Calculated properties

- β-Si3N4(10-10) covered with NH2 (4.5 nm⁻²) and NH (4.5 nm⁻²), recoil ejection of Si(NH2) from the surface, 18.95 eV of recoil energy imparted along the outward normal to the entire Si(NH2) moiety, attached via 3 Si–N bonds with its Si lying 2.23 Å beneath the topmost atom, 1.32 nm² simulation cell, 0 K, single run: r²SCAN molecular dynamics net spin moment inside the atomic spheres of the Si(NH2) at 65.93 fs 0.00 μB, net spin moment inside the atomic spheres of the Si(NH2) at 79.98 fs 0.12 μB, net spin moment inside the atomic spheres of the Si(NH2) at 96.18 fs 0.22 μB